{"compound": "RuIr2B2", "space_group": "#194", "method": "DFT-r2SCAN", "magnetic moment per atom [μB per atom]": 0.00}
{"compound": "LuHBr2", "space_group": "#160", "method": "vdW-DF-cx", "magnetic moment per atom [μB per atom]": 0.00}
{"compound": "Gd4O5F2", "space_group": "R-3m", "system": "transition: Néel", "method": "r2SCAN fit to orders", "Weiss temperature θ from a fit to spin-configuration energies [K]": -20}
{"compound": "MnMoO4", "space_group": "#88", "method": "r2SCAN+U+rVV10", "calculated energy gap [eV]": 2.28}